DFT results

Q: What does r2SCAN-D4//ωB97X-D3(BJ) give for the gas-phase dissociative ionization e⁻ + Htriaz → (CH3)2CHNHNNC(CH3)2⁺ + H + 2 e⁻ (parent molecule: 1,3-diisopropyltriazene)?
A: The thermodynamic threshold (T = 0 K) is 9.13 eV.